Task: estimate the r²SCAN result for interstitial sodium at the interface between SiO2 and Si(001), in a structural model that includes a dimer (impurity sheet density 1.69×10¹⁴ cm⁻²) (remark: includes band bending; an idealized interface; this method failed its lab check).
Answer: upward shift of the SiO2 band edges relative to silicon caused by the dopant -1.49 eV